{"compound": "Zn2HgSe3", "space_group": "Imm2, orthorhombic", "method": "mBJ", "calculated minimum direct gap minus fundamental gap with the modified Becke–Johnson potential [eV]": 0.00}
{"compound": "Mg5Sn3(CN2)2N6", "space_group": "R-3m", "method": "mBJ", "calculated minimum direct gap minus fundamental gap with the modified Becke–Johnson potential [eV]": 0.00}